PET-MAD-S 1.6 (machine-learned potential) predicts that Ge2SbPTe5 (P3m1) (remark: doubtful: it includes the strain energy of another functional's geometry) has an enthalpy of formation of 0.02 eV atom⁻¹.